Computed values

unsupported 6-cation-layer Hf$_{0.5}$Zr$_{0.5}$O$_{2}$ (101) slab cleaved from the tetragonal P42/nmc phase, indexed on a 3.6 × 3.6 × 5.2 Å cell, Hf and Zr in alternate planes, bare, 1 Mg for Hf and 1 O vacancy per 45 Å² cell, dopants in the second cation layer; one-shot HSE06 on r2SCAN+rVV10 orbitals and geometries (remark: not checked against measurements; the doped film is only metastable); solution energy (taking up rock-salt MgO and giving off monoclinic HfO2) -0.118 eV per Mg